Calculated properties

crystal, symmetry, case, functional, remark, result
wurtzite AlN, P63mc, "B on Al's site next to Y on Al's site, charge 0, atom: N with 1 B at 1.47 Å, 2 Al at 1.89 Å and 1 Y at 2.21 Å, 1.5 Å from the defect", PBEsol ΔSCF on r2SCAN geometries, such values missed their lab check, core-level N 1s binding-energy shift (relative to the perfect crystal) 0.08 eV
a-SiO₂ (4.1 OH/nm²), -, "N atom (in C2H6NSb; bonded to 2 C and Sb) of the adsorbed product of the step O-H* + O-Sb(NMe2)2* → (O)2Sb(NMe2)* + HNMe2 (earlier: Sb(NMe2)3 binds at O-H and loses NMe2 as HNMe2), coverage 0.69 per nm²", HSE06 ΔSCF on r2SCAN+rVV10 geometries, "not checked against measurements; one small patch, and a learned potential made the glass; the surface is metastable, as it has a lower form; the product may have lower forms; less sure, as electrons probably drifted into a level that the hole pulls down", core-level N 1s binding-energy shift (relative to N bonded to 2 C and Sb in gaseous Sb(NMe2)3) 0.55 eV